DFT results

## 4H-SiC, Al–C complex (Al(Si)–C(i)), 4H polytype, charge 0, spin 1/2, on the quasi-cubic site of Si, about Cs symmetry, nucleus: C with 4 Si at 1.86 to 1.90 Å, 3.02 Å from the atom with the most spin, mean of 2 alike
HSE06 hybrid DFT results
A_iso(¹³C): 9.82 MHz
anisotropic ¹³C HFC A_aniso (A∥ = A_iso + 2A_aniso): 1.90 MHz
integrated spin magnetization in the atom's Voronoi volume: 0.017 electrons
s-projected spin magnetization within the atom's PAW sphere: 0.002 electrons
atomic p spin population ρp (PAW sphere): 0.009 electrons